Calculated properties

- indium gallium sulfide InGaS (P-3m1): r²SCAN+rVV10 mean atomic volume 21.9 Å³/atom
- strontium cobalt scandium nitride Sr2Co2ScN3 (C2/m): r²SCAN mean atomic volume 16.0 Å³/atom
- magnesium bismuth iodide Mg2BiI (I-42d): r²SCAN+rVV10 mean atomic volume 36.8 Å³/atom
- Sr2RhSe3F (Pc): r²SCAN mean atomic volume 23.6 Å³/atom